DFT results

ordered Hf₀.₅Zr₀.₅O₂ (P1̄), Rh_Zr center, chemically ordered alloy / r²SCAN (remark: the spin is unsure) / m_loc(Rh), q = +2, PAW-sphere projection 1.39 Bohr magnetons / m_loc(Rh), q = +1, PAW-sphere projection 1.13 Bohr magnetons / m_loc(Rh), q = 0, PAW-sphere projection 0.72 Bohr magnetons
HfSiO4 (I41/amd), B on Si's site next to B on Si's site, charge -1, spin 1/2, about C1 symmetry, nucleus: O with 1 B at 1.63 Å and 2 Hf at 2.31 to 2.32 Å, with the most spin / HSE (remark: this charge is never the stable one) / ¹⁷O principal hyperfine coupling constant (smallest in magnitude) 72.4 MHz / intermediate-magnitude principal value of the ¹⁷O hyperfine tensor 72.8 MHz / largest-magnitude principal value of the ¹⁷O hyperfine tensor -309 MHz / A_iso^core(¹⁷O) 108 MHz
bare anatase TiO2(101), surface Ti atom (bonded to 5 O, and to O of the adsorbate; 0.9 Å below the adsorbate-free surface's top heavy atom; one of 2 alike) beside intact adsorbed W(CO)6, coverage 0.86 per nm² / HSE06 ΔSCF on r2SCAN+rVV10 geometries (remark: its lab check passed, but had no case like this; less sure, as electrons probably drifted into a level that the hole pulls down; less sure for a transition metal in a compound) / Ti 2p3/2 binding energy shift relative to the substrate peak -0.17 eV
hydroxylated monoclinic HfO2(-111), with 2.3 terminal OH, 2.3 bridging OH and 2.3 H2O per nm², one impact of a neutral 25 eV Ar atom, normal incidence, impact parameters 1.16 Å to H (0.2 Å above the surface) and 1.18 Å to O (0.3 Å below), slab at 0 K, depth measured from the topmost host atom, positive inward / r2SCAN molecular dynamics (remark: one trajectory, not a mean) / distance from the impinging particle to its closest neighbor after 129.5 fs of simulation time 3.77 Å